- Ag₃Pd₃Mn₂ [No. 107]: GGA-PBE formation enthalpy -0.11 eV per atom